Calculated properties

We ran r²SCAN with half a core hole on an O atom (neighbours Zn at 1.89 Å (which has 4 O), Zn at 1.92 Å (4 O), Zn at 1.95 Å (4 O), Zn at 2.39 Å (5 O)) in amorphous InZnO_x (In/Zn = 1/5) (pristine, quenched model 2, 1 eV broadening, energies calibrated against the measured ZnO peak) (remark: such values missed their lab check; a learned potential made the glass) and found that its E_onset (O K-edge, σ = 0.25 Mb) is 531.57 eV, its center of gravity of the O K-edge absorption from 528 to 548 eV is 538.65 eV, its O K-edge XANES peak energy (peak 1 of 2) is 534.0 eV and its energy position of oxygen K-edge XANES peak 2 of 2 is 537.4 eV.
We ran LAK with a full core hole on r²SCAN geometries on an O atom (of a hydroxyl; neighbours In at 2.17 Å (which has 5 O), In at 2.32 Å (6 O), In at 2.34 Å (6 O); H at 0.974 Å; 0.97 Å from the defect) at interstitial H (charge +1; as a hydroxyl; nearest metals Zn at 2.4 Å, In at 2.4 Å, In at 2.7 Å, In at 2.8 Å and In at 3.0 Å) in amorphous In-Ga-Zn oxide (In:Ga:Zn = 4:2:3) (remark: such values missed their lab check; a learned potential made the glass) and found that its O K-edge onset energy relative to that of the same atom in the defect-free cell is 2.00 eV and its O K-edge absorption centroid shift relative to the same atom without the defect is 1.11 eV.
When Mo((CH3)3CN)2(ads) → Mo((CH3)3CN)(ads) + (CH3)3CN(ads) on Mo5Si3(110), Si termination is calculated with optB88-vdW//rev-vdW-DF2 (remark: this method puts whole depositions too far uphill), the ΔE of reaction with adsorbates at infinite separation is -0.16 eV.
When inward diffusion of B at the Ru(10-11) surface (1.5 B atoms/nm², from its most stable site up to 2.15 Å deep to that 2.15 to 4.3 Å deep) is calculated with r²SCAN+rVV10 + harmonic transition-state theory on rescaled rev-vdW-DF2 geometries and vibrations (remark: not checked against measurements; a host atom moved far off its site), the log10 k (k in s⁻¹) at 200 °C is -12.9, the log10 k (k in s⁻¹) at 300 °C is -8.5 and the log10 k (k in s⁻¹) at 400 °C is -5.3.
We ran r²SCAN ΔSCF on r²SCAN+rVV10 geometries on a C atom (in C5H2F6O2; bonded to O and 2 C, and to Ge of the surface) of reacted hexafluoroacetylacetone (enol) (inserted into a surface Ge-Si bond) on OH/H-terminated Si0.5Ge0.5(100) (OH on Si and H on Ge of each dimer, alternating sides along the row) (adsorbed at an areal density of 0.82/nm²) (remark: its lab check passed, but had no case like this; one random arrangement of the alloy; other products may be lower) and found that its binding energy E_b of the carbon 1s level with respect to the vacuum level of the surface without adsorbates (calibrated to one measured line) is 291.16 eV.
When silicon in fcc copper at the (111)/(-1-15)[1-10] asymmetric tilt boundary (Σ = 9) (one segregated atom for every 1.00 nm² of boundary) is calculated with r2SCAN (remark: not checked against measurements), the free surface segregation energy E_seg (bulk Cu substitutional reference, as-cleaved solute site, exothermic negative) is -0.36 eV.
We ran r2SCAN on N_O-Li_Zn in indium gallium zinc oxide (InGaZnO4) (space group P2/m) (cation-ordered structure, O site coordinated by 2 Ga + 2 Zn (mean distance 2.03 Å), total magnetic moment 1 μB for q = +1 and 0 μB for q = 0) (remark: one charge is never the lowest (negative U); the spin is unsure; this method missed its lab check) and found that its (+/0) defect level above the top of the valence band is 0.62 eV and its (+/0) defect level below the bottom of the conduction band is 1.18 eV.
When an H atom (neighbours Zn at 1.55 Å (which has 3 O), Zn at 1.75 Å (4 O), Zn at 1.92 Å (4 O); nearest O at 2.13 and 2.72 Å) at interstitial H (charge -1; as H on metal; nearest metals Zn at 1.5 Å, Zn at 1.8 Å, Zn at 1.9 Å, Zn at 2.9 Å and Zn at 3.4 Å) in amorphous In-Ga-Zn-O (In:Ga:Zn = 2:1:3) is calculated with HSE06 on r²SCAN geometries (remark: such values missed their lab check, which had only other elements; a learned potential made the glass; usually not the lowest form at this charge; includes a lasting rearrangement of the glass), the ²H quadrupolar coupling constant (C_Q) is 0.088 MHz and the asymmetry parameter η of the electric field gradient tensor is 0.36.
When the reaction Rh(acac)(cod)* + H* → Rh(cod)* + Hacac* on Rh(111) precovered with 5.1 H per nm² (1.57 nm² cell, Hacac: acetylacetone (enol), acac: acetylacetonate, cod: 1,5-cyclooctadiene) is calculated with r²SCAN+rVV10//rev-vdW-DF2 (remark: the same calculation in rev-vdW-DF2 missed its lab check on clean surfaces' barriers; a lower path, on which other bonds change too, may exist; the clean surface's value is doubtful; the slab's lower magnetic state isn't used; the clean surface's cell may differ in width), the transition-state destabilisation relative to the clean surface, both energies referenced to the gas (positive = less stable) is -0.22 eV.
We ran PBEsol on r²SCAN geometries on a recoiling N atom in boron nitride (BN) (h-BN structure, bonded to 3 B, 192-atom cell, 0 K, r2SCAN+rVV10 lattice parameters, PKA direction [0.76 -1 0.24 -0.22] in four-index notation, 24° off-bond, 0.6 Å impact parameter on the B atom 1.3 Å ahead, individual trajectory, recoil energy 32.6 eV) (remark: not checked against measurements) and found that its stored defect energy after relaxation is 8.77 eV.
When the reaction Nb-O + H2 → Nb-H + H-O of one molecule with one Nb-O bond in amorphous Nb2O5 (at one 1.88 Å bond picked for a low transition state and for a low product, with the attacked Nb bonded to 5 O, and the leaving O to 2 Nb at an angle of 99° to the bond) is calculated with transition-state theory on r²SCAN+rVV10 (remark: not checked against measurements; a learned potential made the glass; reducing the cations instead may be far more favourable; the attacked bond doesn't fully break; no tunnelling or back reaction), the common logarithm of the preexponential factor A in s⁻¹ (T = 25 °C, zero-point contribution included) is 14.2, the common logarithm of the preexponential factor A in s⁻¹ (T = 400 °C, zero-point contribution included) is 13.5 and the common logarithm of the preexponential factor A in s⁻¹ (T = 900 °C, zero-point contribution included) is 13.2.
When the CH2CCHNH2* → CH2CCHNH* + H* step on a θ-CuAl2(101) slab with mixed Al/Cu termination is calculated with rev-vdW-DF2 (remark: not checked against measurements), the ΔE of reaction with adsorbates at infinite separation is -0.36 eV.